Calculated properties

Formula  Space group  System  Method  Remark  Result
SiH2I2 over fluorinated c-In2O3(111) (bixbyite, 3.4 F_br per nm²)  -  coverage 0.56 per nm², reacted: split into SiH2I (on O) and I (on In), 1 I-Si bond opened  ωB97M-V//r²SCAN+rVV10  not checked against measurements; other products may be lower  reactive adsorption energy from the gas (negative if exothermic) -2.57 eV
dissociation of adsorbed AlI3 into AlI2* and I* on the Al/Co-terminated (110) surface of CoAl at an I precoverage of 3.3 nm⁻²  -  surface cell area 0.91 nm²  rev-vdW-DF2  -  Al-I separation at the saddle point for the dissociating bond 3.74 Å; imaginary frequency of the transition state (magnitude, rigid slab) 20 cm⁻¹; net charge on the adsorbate at the saddle point (Bader partitioning) 0.04 e; E_ZPE(TS) − E_ZPE(IS) -0.01 eV
aqueous [Cu(C2H2N3)(C2H3N3)(H2O)3]⁺  -  square pyramidal, doublet, ligand bound by 2 ring N, protonated at ring N; ligand, in any protonation state: 1,2,4-triazole  ωB97M-V/SMD//B3LYP-D4 with no outer waters  -  lowest Wiberg bond order from Cu to the ligand's ring N 0.24; highest Wiberg bond order from Cu to the ligand's ring N 0.30; minimum Cu–water Wiberg bond order 0.06; largest Wiberg index between copper and any aqua ligand 0.17
rutile GeO2  P42/mnm, No. 136  Pd interstitial defect (Pd_{i}), chemical potentials referenced to the elemental phases  rev-vdW-DF2 with HSE06 band edges  a lower state may be missing; not checked against measurements  formation energy with the Fermi level at midgap 5.74 eV; equilibrium charge state for a mid-gap Fermi level 2 e
amorphous In-Zn mixed oxide with a molar In-to-Zn ratio of 5:1  -  O atom (neighbours In at 2.09 Å (which has 5 O), In at 2.11 Å (6 O), In at 2.15 Å (6 O)), quenched sample no. 4, free of defects, convolved with a 1 eV broadening function, energies calibrated on the observed peak of ZnO  r²SCAN with half a core hole  not checked against measurements; a learned potential made the glass  O K-edge XANES peak height (absolute cross section, peak 1 of 2) 0.98 Mb; O K-edge absorption cross section at the 2nd of 2 peaks 1.01 Mb
the aqueous cleavage of the Sn-N bond of SnF3-NHSn(OH)3 (a cluster model of the oxidised surface of a nitride of Sn) by acid hydrolysis with H3O⁺  -  3 further explicit waters, etchant at 1 mol/L, hydrolysis  ωB97M-V/SMD//B3LYP-D4  this method missed its lab check; includes the metal's uptake of water; the metal may hold too few waters; forms with a further bridge, which can be much lower, were left out  ΔE_el(separated reactants → reactant complex) -266.3 kJ/mol; electronic energy of the transition state relative to the separated reactants (Sn-N breaks and H transfer) -175.4 kJ/mol; E_el(product complex) − E_el(separated reactants) -275.5 kJ/mol
N on O's site with added F near the interface of amorphous SiO2 on amorphous InGaZnO4 (model 2)  -  3.5 Å into the amorphous InGaZnO4 from interface 1  DFT-HSE06  one site in one model; the defect moves or rebonds away from this site; an unsure charge correction; includes a wider rearrangement of the stack; not checked against measurements  fluorine binding energy (positive when bound, relative to the free atom) for a charge-conserving reaction at q = +6 4.44 eV; energy gain on capture of a free F atom (positive if bound), Fermi level at the a-InGaZnO4 valence band maximum 2.60 eV
gaseous SnH2(PH3)  -  name: dihydrido(phosphine)tin  G0W0@ωB97X-D3(BJ)//ωB97X-D3(BJ)  -  binding energy of occupied level 1, counted from the highest, with levels of like energy grouped 8.0 eV
R3m γ-InSe with 2% P_Se (P concentration 3.4×10²⁰ cm⁻³)  -  no SOC, bulk layered, periodic neutral dopants at the undoped r2SCAN+rVV10 lattice constants, 3m site beside 3 In, lower half of the layer in z  LAK on r²SCAN+rVV10 geometries  the same calculation in HSE06 missed its lab check; another form is close in energy, and other methods may prefer it  computed Δ(E_C − E_V) of the pristine host with the same density p of jellium-compensated holes 0.007 eV; absorption-edge upshift ΔE (undoped host + jellium, same hole concentration p) 0.467 eV; optical effective mass for the same hole doping modelled by a uniform neutralising background instead of dopants 0.505 m_0; unscreened plasma energy E_p of the host crystal with the same hole density compensated by jellium instead of dopant ions 0.963 eV
Ag-doped Σ3 (111)[1-10] coherent twin grain boundary of fcc Rh  -  replacing Rh, 5.33 solute atoms per nm²  DFT-r2SCAN  -  minimum Ag-Rh distance 2.69 Å; silver solute charge by Bader partitioning 0.05 e; GB expansion along the plane normal, referenced to the clean GB 0.10 Å
a perfect crystal of fcc Ir  -  pulled normal to (331) at 0 K with the lateral lattice held and no shear, in its smallest cell, which allows no slip, tension positive  RPBE  -  normal stress at 18% strain 41.8 GPa; normal stress at 18.75% strain 41.7 GPa; normal stress at 19.5% strain 41.5 GPa; normal stress at 21% strain 41.1 GPa; normal stress at 24% strain 40.2 GPa; normal stress at 27% strain 39.3 GPa
MoSi2 thermal ALD using MoI4 as the first precursor and Si3H8 as the second, on the Mo/Si-terminated tetragonal MoSi2(110) substrate  -  doses: 10 Pa for 2 s then 100 Pa for 10 s, with 5 s purges  a mean-field microkinetic model on optB88-vdW//rev-vdW-DF2 (worse than guessing on published processes)  this model missed its lab check; growth from the precursor alone may be false; some by-products' volatility is assumed; no growth of MoSi2; that may be false, as this functional puts deposition too far uphill  net per-cycle Mo growth at 100 °C 0.00 atoms/nm²; net per-cycle Si growth at 100 °C 0.00 atoms/nm²; net per-cycle Mo growth at 200 °C 0.00 atoms/nm²; net per-cycle Si growth at 200 °C 0.00 atoms/nm²
amorphous In-Ga mixed oxide with a molar In-to-Ga ratio of 2:1  -  O atom (bonded to 4 In; to 4 In and 1 Ga without the defect; 3.20 Å from the defect) at an O vacancy (charge +2; the missing O was bonded to 1 In and 2 Ga; nearest metals Ga at 2.6 Å, In at 2.7 Å, In at 2.9 Å, Ga at 2.9 Å and Ga at 3.5 Å)  LAK on r²SCAN geometries  such values missed their lab check; a learned potential made the glass; includes a lasting rearrangement of the glass  C_Q(¹⁷O) 1.49 MHz
clean Si0.5Ge0.5(100)-p(2×2) with buckled dimers  -  reacted AlMe2Cl (split into CH3AlCl (on Ge and Si) and CH3 (on Si)), adsorbate coverage of 0.82 per nm²  r²SCAN on r²SCAN+rVV10 geometries  one random arrangement of the alloy; other products may be lower  adsorbate-induced vacuum level shift relative to the adsorbate-free surface -0.59 eV
sapphire (Al2O3)  -  vacancy-La pair (V_{Al}–La_{Al}), charge -3, atom: Al with 6 O at 1.84 to 1.98 Å, 2.4 Å from the defect  r²SCAN ΔSCF  such values missed their lab check, which had only other elements  ΔE_B(Al 2p) relative to the perfect crystal -1.55 eV; initial-state component of the aluminum 2p XPS chemical shift, referenced to the defect-free host -1.58 eV; final-state term of the Al 2p CLS (referenced to the defect-free bulk) 0.03 eV
intermediate 2 for water attack cleaving the Si–O bond of Si(OSiH3)2(OH)–OH, a cluster model of SiO2, in aqueous solution  -  3 further explicit waters, in pure water, associative path; at this point: adduct  B3LYP-D4/C-PCM  -  Si-O bond distance (bond to the leaving group) 1.698 Å
SiO2 (amorphous, OH coverage 4.1 nm⁻²)  -  reaction O-H* + O-InCl2* → (O)2InCl* + HCl (later ligand exchange; following O-H* + InCl3 → O-InCl2* + HCl; the grafted In is bonded to one O and one OH of the surface), 1.45 nm² supercell  HSE06-D3(BJ)//r²SCAN+rVV10  one patch of a glass that a learned potential made; the saddle may be that of another motion  computed band gap of the thin slab at the transition state (surface states included) 6.05 eV
interstitial Ir in a-Si:H with 10 at.% H  -  q = -1, average of the lowest-energy sites of the cells  DFT-r2SCAN  this method missed its lab check; a learned potential made the glass  nearest-neighbor distance of Ir 2.28 Å
AlN2Ti  I41/amd, No. 141  N-site Ir (Ir_{N}), ordered alloy  optB86b-vdW on r²SCAN geometries  not checked against measurements  defect formation energy of dissolved Ir, chemical potentials set by bulk Ir and N2 8.72 eV
N2OSi2(1 1 0) surface  Cmc21, No. 36  sinoite, lattice a > b > c, 18.7 Å thick slab, 1×1 relaxation cell, cleavage between atomic layers spaced 1.47 Å, both faces N-terminated, Si at a depth of 1.39 Å below the outermost atom  DFT-r2SCAN  -  outward relaxation relative to the bulk-terminated position 0.04 Å; in-plane shift Δr_∥ from the bulk lattice site 0.04 Å; partial charge from Bader analysis 3.15 e; minimum Si-O distance 1.656 Å
CCC* dissociation into C2* and C* on Ni(111)  -  -  rev-vdW-DF2  not checked against measurements  reaction energy with each species adsorbed separately 0.28 eV
near-interface oxygen vacancy in a-HfO2/a-Al2O3  -  at a depth of 3.0 Å in amorphous HfO2 from interface 1, 3-fold coordinated by Hf  HISS  one site in one model; a metastable level in HSE06; the same calculation in HSE06 missed its lab check  thermodynamic transition level ε(+1/0) relative to the valence band maximum of amorphous HfO2 4.48 eV
gas-phase ligand-exchange reaction WO2Cl2 + BBr3 → WO2BrCl + BBr2Cl  -  -  ωB97M-V//ωB97X-D3(BJ)  -  Eckart tunneling correction factor for the highest transition state at 100 °C 1; Eckart tunneling correction factor for the highest transition state at 200 °C 1; Eckart tunneling correction factor for the highest transition state at 300 °C 1; Eckart tunneling correction factor for the highest transition state at 400 °C 1
bond scission in CH3OH* yielding CH2OH* + H* on Si-terminated HfSi(210) (axes chosen so that b < c < a)  -  -  harmonic transition-state theory on RPBE//rev-vdW-DF2  -  log10 of the rate constant of the forward reaction in s⁻¹ at 200 °C -2.4; log10 of the rate constant of the forward reaction in s⁻¹ at 300 °C 0.1; log10 of the rate constant of the forward reaction in s⁻¹ at 400 °C 1.9; log10 of the site-normalized backward rate constant in s⁻¹ at unit coverages, 300 °C 8.2; log10 of the reaction probability per gas-surface collision at 300 °C -11.1